Calculated properties

When triclinic KCaCo₂Cl₈ (#2) is calculated with r2SCAN+U+rVV10 shifted to the HSE06 gap, the calculated absorption onset relative to the band gap is 0.04 eV, the photon energy hν at the 10 per micron onset of direct absorption is 0.47 eV, the α at 589 nm (direct transitions only) is 5.0 per μm and the theoretical maximum power conversion efficiency of a 0.5 μm thick solar cell from direct absorption is 7.9 %.
We ran r2SCAN+rVV10 shifted to the HSE06 gap on tetragonal LiCuIn₂Te₄ (#82) and found that its calculated absorption onset relative to the band gap is 0.03 eV, its photon energy hν at the 10 per micron onset of direct absorption is 2.33 eV, its α at 589 nm (direct transitions only) is 5.8 per μm and its theoretical maximum power conversion efficiency of a 0.5 μm thick solar cell from direct absorption is 29.3 %.
We ran r2SCAN+rVV10 shifted to the HSE06 gap on orthorhombic HgCd₂Se₂S (#36) and found that its calculated absorption onset relative to the band gap is 0.05 eV, its photon energy hν at the 10 per micron onset of direct absorption is 2.63 eV, its α at 589 nm (direct transitions only) is 7.3 per μm and its theoretical maximum power conversion efficiency of a 0.5 μm thick solar cell from direct absorption is 31.6 %.
When HgGaF6 (P-1) is calculated with r2SCAN shifted to the HSE06 gap, the calculated absorption onset relative to the band gap is 0.16 eV, the photon energy hν at the 10 per micron onset of direct absorption is 2.32 eV, the α at 589 nm (direct transitions only) is 7.4 per μm and the theoretical maximum power conversion efficiency of a 0.5 μm thick solar cell from direct absorption is 22.3 %.
We ran r2SCAN+rVV10 shifted to the HSE06 gap on monoclinic K₃US₄ (#13) and found that its calculated absorption onset relative to the band gap is 0.56 eV, its photon energy hν at the 10 per micron onset of direct absorption is 3.45 eV, its α at 589 nm (direct transitions only) is 0.00 per μm and its theoretical maximum power conversion efficiency of a 0.5 μm thick solar cell from direct absorption is 3.0 %.
When monoclinic Ba₆AsP₂N (#14) is calculated with r2SCAN+rVV10 shifted to the HSE06 gap, the calculated absorption onset relative to the band gap is 0.34 eV, the photon energy hν at the 10 per micron onset of direct absorption is 2.17 eV, the α at 589 nm (direct transitions only) is 7.2 per μm and the theoretical maximum power conversion efficiency of a 0.5 μm thick solar cell from direct absorption is 23.7 %.
We ran r2SCAN shifted to the HSE06 gap on trigonal AgWSbO₆ (#163) and found that its calculated absorption onset relative to the band gap is 0.36 eV, its photon energy hν at the 10 per micron onset of direct absorption is 3.18 eV, its α at 589 nm (direct transitions only) is 0.00 per μm and its theoretical maximum power conversion efficiency of a 0.5 μm thick solar cell from direct absorption is 13.4 %.
When monoclinic K₃Y₂SbTe₆ (#12) is calculated with r2SCAN+rVV10 shifted to the HSE06 gap, the calculated absorption onset relative to the band gap is 0.11 eV, the photon energy hν at the 10 per micron onset of direct absorption is 2.60 eV, the α at 589 nm (direct transitions only) is 0.00 per μm and the theoretical maximum power conversion efficiency of a 0.5 μm thick solar cell from direct absorption is 10.6 %.
We ran r2SCAN+U+rVV10 shifted to the HSE06 gap on trigonal TlCrVCl₆ (#163) and found that its calculated absorption onset relative to the band gap is 0.06 eV, its photon energy hν at the 10 per micron onset of direct absorption is 1.97 eV, its α at 589 nm (direct transitions only) is 14 per μm and its theoretical maximum power conversion efficiency of a 0.5 μm thick solar cell from direct absorption is 13.9 %.
When ZrTiCo2Sb2 (Pm) is calculated with r2SCAN shifted to the HSE06 gap, the calculated absorption onset relative to the band gap is 0.56 eV, the photon energy hν at the 10 per micron onset of direct absorption is 2.18 eV, the α at 589 nm (direct transitions only) is 2.8 per μm and the theoretical maximum power conversion efficiency of a 0.5 μm thick solar cell from direct absorption is 17.4 %.
When K6MnSe4 (P63mc) is calculated with r2SCAN+rVV10 shifted to the HSE06 gap, the calculated absorption onset relative to the band gap is 0.08 eV, the photon energy hν at the 10 per micron onset of direct absorption is 3.85 eV, the α at 589 nm (direct transitions only) is 0.00 per μm and the theoretical maximum power conversion efficiency of a 0.5 μm thick solar cell from direct absorption is 9.5 %.
When Li2TeBr6 (P-31m) is calculated with r2SCAN shifted to the HSE06 gap + SOC, the calculated absorption onset relative to the band gap is 0.00 eV, the photon energy hν at the 10 per micron onset of direct absorption is 2.78 eV, the α at 589 nm (direct transitions only) is 0.00 per μm and the theoretical maximum power conversion efficiency of a 0.5 μm thick solar cell from direct absorption is 11.6 %.